Calculated properties

| Crystal | Symmetry | System | Functional | Remark | Result |
|---|---|---|---|---|---|
| bixbyite In2O3 | Ia-3 | interstitial F next to interstitial H, charge 0 | DFT (r2SCAN) | - | Bader charge on a single In atom at 2.9 Å from the defect centre 1.96 e; Bader charge on a single O atom at 3.1 Å from the defect centre -1.28 e; Bader charge on a single O atom at 3.2 Å from the defect centre -1.27 e; Bader charge on a single O atom at 3.3 Å from the defect centre -1.28 e; Bader charge on a single O atom at 3.5 Å from the defect centre -1.30 e; Bader charge on a single O atom at 3.6 Å from the defect centre -1.28 e |
| clean surface of InGaZnO4 in the amorphous phase | - | surface In atom (bonded to 4 O, and to Cl of the adsorbate; 1.2 Å below the adsorbate-free surface's top heavy atom) beside intact adsorbed ZrCl4, coverage 0.86 × 10¹⁴ cm⁻² | r2SCAN on r2SCAN+rVV10 geometries | one small patch, and a learned potential made the glass | Bader effective charge of indium in the ground state 1.84 e; final-state Bader charge of In, including the core-hole charge 2.27 e |